Task: estimate the transition-state theory on HSE06-D3(BJ)//r2SCAN+rVV10 result for the reaction [C8H17O3P]H* + Ru(EtCp)2 → [C8H17O3P]Ru(EtCp)* + EtCpH (Ru(EtCp)2 = bis(ethylcyclopentadienyl)ruthenium) at a full inhibitor layer of octylphosphonic acid (bound by OctPO3H2 + OH* → PC8H18O3* + H2O; 0.7 per nm²) on model SiOCH: methylated a-SiO2, 2.8 Si-CH3 nm⁻², 1.4 OH nm⁻² (at a gas pressure of 10 Pa, in a 1.45 nm² simulation cell) (remark: not checked against measurements; an unconfirmed saddle; one patch of a glass that a learned potential made; the slab may have a lower form; with estimated vibrations).
Answer: Arrhenius activation energy of the reaction from the adsorbed state at 250 °C 2.22 eV, log k (base 10, k in s⁻¹) for the surface reaction from the adsorbed state at 250 °C -8.2, log k_b (base 10, backward reaction, s⁻¹) at 250 °C 5.6 and log10(r_fwd / s⁻¹) per site at 250 °C, reverse reaction neglected -13.6